First-principles data

cubic ZrNbAl<sub>4</sub> (#216) was studied in PET-MAD-S 1.6 (machine-learned potential), where its longitudinal wave velocity of the polycrystalline aggregate equals 7.300 km s⁻¹, its polycrystalline transverse sound velocity equals 4.549 km s⁻¹ and its Θ<sub>D</sub> (elastic) equals 586.4 K. Within DFT (PBEsol), Hf10ZnCd (I4/mmm) is found to have a longitudinal wave velocity of the polycrystalline aggregate of 3.586 km s⁻¹, a polycrystalline transverse sound velocity of 1.859 km s⁻¹ and a Θ<sub>D</sub> (elastic) of 225.3 K. monoclinic Ba<sub>7</sub>SrSi<sub>16</sub> (#6) was studied in DFT (PBEsol), where its longitudinal wave velocity of the polycrystalline aggregate equals 4.145 km s⁻¹, its polycrystalline transverse sound velocity equals 2.416 km s⁻¹ and its Θ<sub>D</sub> (elastic) equals 265.1 K. orthorhombic NbMo (#74) was studied in DFT (PBEsol), where its longitudinal wave velocity of the polycrystalline aggregate equals 6.027 km s⁻¹, its polycrystalline transverse sound velocity equals 3.019 km s⁻¹ and its Θ<sub>D</sub> (elastic) equals 397.6 K. Measurements on Nb0.5Mo0.5 (alloy, bcc, Im-3m) find a Debye temperature of 380 K (calorimetric). tetragonal Hf<sub>2</sub>CrRh (#123) was studied in DFT (PBEsol), where its longitudinal wave velocity of the polycrystalline aggregate equals 4.549 km s⁻¹, its polycrystalline transverse sound velocity equals 2.355 km s⁻¹ and its Θ<sub>D</sub> (elastic) equals 309.3 K. Ca2AuSb (Fm-3m) was studied in PET-OMAD-S (machine-learned potential), where its longitudinal wave velocity of the polycrystalline aggregate equals 3.571 km s⁻¹, its polycrystalline transverse sound velocity equals 2.024 km s⁻¹ and its Θ<sub>D</sub> (elastic) equals 228.6 K. pyrochlore Lu2Hf2O7 (Fd-3m) was studied in MACE-MPA-0 (machine-learned potential), where its longitudinal wave velocity of the polycrystalline aggregate equals 5.848 km s⁻¹, its polycrystalline transverse sound velocity equals 3.279 km s⁻¹ and its Θ<sub>D</sub> (elastic) equals 465.7 K. Within MACE-MPA-0 (machine-learned potential), cubic Ag<sub>2</sub>Sb (#225) is found to have a longitudinal wave velocity of the polycrystalline aggregate of 2.871 km s⁻¹, a polycrystalline transverse sound velocity of 0.928 km s⁻¹ and a Θ<sub>D</sub> (elastic) of 109.3 K. Within DFT (PBEsol), Fe5Ge (Cmmm) (remark: doubtful: it relaxed to a cell whose proportions differ from the given one's by over 8%) is found to have a longitudinal wave velocity of the polycrystalline aggregate of 5.795 km s⁻¹, a polycrystalline transverse sound velocity of 3.060 km s⁻¹ and a Θ<sub>D</sub> (elastic) of 457.5 K. gamma′-TiNi<sub>3</sub> was studied in MACE-MPA-0 (machine-learned potential), where its longitudinal wave velocity of the polycrystalline aggregate equals 6.464 km s⁻¹, its polycrystalline transverse sound velocity equals 3.498 km s⁻¹ and its Θ<sub>D</sub> (elastic) equals 511.1 K. MgYPdAg (F-43m) was studied in PET-OMAD-S (machine-learned potential), where its longitudinal wave velocity of the polycrystalline aggregate equals 3.922 km s⁻¹, its polycrystalline transverse sound velocity equals 1.702 km s⁻¹ and its Θ<sub>D</sub> (elastic) equals 213.0 K. Mg2Ag4Si2Se5S3 (P1) was studied in DFT (PBEsol), where its longitudinal wave velocity of the polycrystalline aggregate equals 4.023 km s⁻¹, its polycrystalline transverse sound velocity equals 1.806 km s⁻¹ and its Θ<sub>D</sub> (elastic) equals 213.1 K. BaLaTeS (C2/m) was studied in HSE06 hybrid DFT, where its longitudinal wave velocity of the polycrystalline aggregate equals 3.978 km s⁻¹, its polycrystalline transverse sound velocity equals 2.254 km s⁻¹ and its Θ<sub>D</sub> (elastic) equals 233.2 K. Within PET-MAD-S 1.6 (machine-learned potential), cubic Ti<sub>6</sub>MoSn (#200) is found to have a longitudinal wave velocity of the polycrystalline aggregate of 5.296 km s⁻¹, a polycrystalline transverse sound velocity of 2.575 km s⁻¹ and a Θ<sub>D</sub> (elastic) of 333.4 K. HfIrSn (F-43m) was studied in PET-OMat-S (machine-learned potential), where its longitudinal wave velocity of the polycrystalline aggregate equals 3.590 km s⁻¹, its polycrystalline transverse sound velocity equals 1.234 km s⁻¹ and its Θ<sub>D</sub> (elastic) equals 150.2 K. Within DFT (PBEsol), cubic Sc<sub>6</sub>AlSnC<sub>2</sub> (#225) is found to have a longitudinal wave velocity of the polycrystalline aggregate of 7.476 km s⁻¹, a polycrystalline transverse sound velocity of 4.687 km s⁻¹ and a Θ<sub>D</sub> (elastic) of 587.1 K.